Ge4La4N4PdPt3 (I-42m, #121); DFT-PBEsol; atomic volume 17 Å^3/atom